First-principles data

Compound  Symmetry  System  Theory  Result
Zr<sub>2</sub>TaN<sub>3</sub>  I4/mmm  -  DFT (r2SCAN)  density ρ 9.72 g/cm^3; E<sub>coh</sub> per atom 7.20 eV atom⁻¹; electronic density of states at the Fermi level N(E<sub>F</sub>) 0.348 per eV per atom
Zn<sub>3</sub>BeSe<sub>4</sub>  P-43m  -  DFT (r2SCAN)  electronic part of the relative permittivity at the r²SCAN level 6.17
Ga<sub>2</sub>SnS  I-42d  -  TASK  calculated E<sub>g</sub>^dir − E<sub>g</sub> (TASK) 0.00 eV
Hf<sub>2</sub>CoGe<sub>2</sub> (20-1) surface  C2/m  -  DFT (r2SCAN)  r²SCAN ΔE<sub>ads</sub>(F) -2.441 eV
Ba<sub>4</sub>Cu (041) surface  Cmce  -  r²SCAN+rVV10  specific surface energy 0.4 J/m2
double perovskite Ba<sub>2</sub>YSbO<sub>6</sub>  Fm-3m  -  hybrid DFT (HSE06)  calculated direct gap E<sub>g</sub>^dir 5.73 eV
GaGe<sub>2</sub>Bi  I-42d  -  r²SCAN+rVV10, with faces that a learned potential relaxed and DFT didn't  nanoparticle formation energy ΔE<sub>f</sub> at a size of 5 nm, using slab models relaxed only with a machine-learned interatomic potential 0.261 eV atom⁻¹
NiRhAs<sub>6</sub> (100) surface  C2/m  without spin polarization  r²SCAN+rVV10  specific surface energy 1.0 J/m2